Calculated properties

the third transition state in the aqueous cleavage of the Si-Ge bond of Si(OH)3-GeH3 (a cluster model of SiGe) by HF2⁻, 3 further explicit waters, etchant at 1 mol/L, associative path; at this point: H transfer by ωB97M-V/SMD//B3LYP-D4 → intrinsic atomic orbital partial charge on the central silicon atom 1.99 e, IAO charge on the leaving Ge -0.15 e